NbMoSe2Te2, two-dimensional (2D) nanosheet, in-plane strain: -1.5%, biaxial by DFT (PBE) (remark: doubtful) => work function 4.97 eV
Co2AsI, two-dimensional (2D) nanosheet by HSE06 hybrid DFT (remark: doubtful: this k-mesh is coarse for a metal) => work function 4.48 eV
NbWS4, two-dimensional (2D) nanosheet by DFT (PBE) => work function 5.91 eV
AuInS2, two-dimensional (2D) nanosheet by HSE06 hybrid DFT (remark: doubtful: this k-mesh is coarse for a metal) => work function 4.18 eV